Compound; Space group; Method; Volume [A^3/atom]
Ba3InHf2O9; P-3m1; r2SCAN; 14.9
CuAu12Zn3; P4/mmm; r2SCAN; 16.5
Sc9Hf2Zr; P4/mmm; r2SCAN; 24.1
Na4O(CO3); P1; r2SCAN; 14.1
Yb2GaAsO6; C2/m; r2SCAN; 11.1
PtVSe4; Cm; r2SCAN+rVV10; 21.5
Ba2MgAu7; P-4m2; r2SCAN; 24.3
RbAgVTe3; P2_1/m; r2SCAN+rVV10; 29.6
BiGaCl; P-1; r2SCAN+rVV10; 29.6
Hg3SnH4; P-1; r2SCAN; 19.2
FeICl5; C2/c; r2SCAN+U+rVV10; 30.1
Na3Cd3ReO8; R-3m; r2SCAN; 13.7
Cu5AuGa2; I4/mmm; r2SCAN; 13.1
U2Ni12P7; P-6; r2SCAN; 12.4
Ca2Pd4Ga5; Fmmm; r2SCAN; 18.5
SrPt3Zn2; P6/mmm; r2SCAN; 18.1